Compound  Space group  Case  Functional  Result
BPH  P-3m1, trigonal  -  DFT (r2SCAN)  net magnetic moment 0.00 μB/atom
Be3LiNaO4  I41/a, tetragonal  -  DD-RSH-CAM  calculated excess of the least direct gap over the band gap by DD-RSH-CAM 0.15 eV
W3HfSc8NaC9F6  Cm, monoclinic  -  DFT (r2SCAN)  density 6.19 g/cm³; cohesive energy 6.59 eV/atom; states at Fermi level 0.175 per eV per atom
CsNaLiAlO3  Ama2  -  DFT (r2SCAN)  formation energy -2.25 eV/atom
Pt8Cu3Ag5  R-3m  reactions: oxygen reduction, pH: 0  RPBE  limiting potential of oxygen's reduction to water in RPBE 0.52 V
Ga2LiTe4  R-3m, rhombohedral  (0001)-oriented surface  r²SCAN+rVV10  surface energy 0.13 J/m2
CdRe2O8 (cadmium perrhenate)  Pa-3, cubic  -  a search for surface states (r²SCAN)  calculated part of the gap that surface states fill 0.69 eV; calculated reach of filled surface states into the gap 0.62 eV; calculated reach of empty surface states into the gap 0.07 eV
Ba3BN3  P4/mmm, tetragonal  (101)-oriented surface  DFT (r2SCAN)  surface energy 0.59 J/m2
PbGeS4  P21/c  -  DFT (r2SCAN)  calculated band gap 2.36 eV
Hf4Bi4Ba3K5O24  P-43m, cubic  neutral oxygen vacancy (V(O)), O-rich  DFT (LDA)  formation energy 0.75 eV
hexagonal FeMnP  P-62m, hexagonal  (20-21)-oriented surface  DFT (r2SCAN)  surface energy 1.74 J/m2
Sr2O3  I41/amd, tetragonal  (001)-oriented surface  DFT (r2SCAN)  surface energy 0.36 J/m2
Ti2Hf5N8  C2/m, monoclinic  -  DFT (r2SCAN)  bulk modulus 261 GPa
Sc5Ca2O9  C2/m, monoclinic  -  DFT (r2SCAN)  bulk modulus 165 GPa
In4Hf9N6  P-6m2  (0001) surface  DFT (r2SCAN)  work function 4.04 eV
BeB2O4  I-42d  -  hybrid DFT (HSE06)  calculated band gap 9.62 eV
Zn4Se3Cl2  P21  -  r²SCAN+rVV10  density 4.60 g/cm³; energy above competing phases 43 meV/atom; cohesive energy 2.92 eV/atom
Ir6AuMg5Ca12O36  P-1, triclinic  -  DFT (r2SCAN)  density 6.06 g/cm³; energy above competing phases 30 meV/atom; cohesive energy 5.22 eV/atom
PdW2  C2/m, monoclinic  (001)-oriented surface  DFT (r2SCAN)  surface energy 1.38 J/m2
Zn2Sr4Ge  Pnma, orthorhombic  (010)-oriented surface  PET-MAD  adsorption energy of whole NH3 by a learned potential, which relaxed the structures -0.82 eV
Al4Bi2O9  Pbam, orthorhombic  -  DFT (r2SCAN)  formation energy -2.66 eV/atom
CeCoGa  Pnma  -  DFT (r2SCAN)  density 8.31 g/cm³; energy above competing phases 93 meV/atom; cohesive energy 4.28 eV/atom; states at Fermi level 0.55 per eV per atom
Li3SbTe3  Pna21  -  r²SCAN+D4  volume 28.0 Å³/atom
CeLiCs2F6  Fm-3m, cubic  -  r²SCAN+U  density 4.90 g/cm³; energy above competing phases 50 meV/atom